Computed values

crystal & symmetry & functional & result \\
\hline
tetragonal Hf₄CuP & P4/mcc, tetragonal & r²SCAN & bare intraband plasma frequency ħω_p 3.26 eV; unscreened plasma energy (minimum over polarisation directions) 2.80 eV; −ε_1/ε_2 at 633 nm 0.07; fraction of incident sunlight absorbed by an opaque specimen 41 %; daylight transmittance of a 10 nm film 24 %; average interband ε₂ between 800 and 2500 nm 42 \\
Ca2PtCu & P21/m & r²SCAN & bare intraband plasma frequency ħω_p 3.87 eV; unscreened plasma energy (minimum over polarisation directions) 2.92 eV; lowest plasmon energy 6.98 eV; −ε_1/ε_2 at 633 nm 0.16; fraction of incident sunlight absorbed by an opaque specimen 46 %; daylight transmittance of a 10 nm film 34 % \\